DFT results

We ran DFT-PBE on HgCd2Mg2SSe4 [No. 6] (remark: doubtful: it includes the strain energy of another functional's geometry) and found that its ΔH_f is -0.8 eV per atom.
We ran DFT-r2SCAN on Ca4Zr4S7O5 [P1] (remark: doubtful: it includes the strain energy of another functional's geometry) and found that its ΔH_f is -2.6 eV per atom.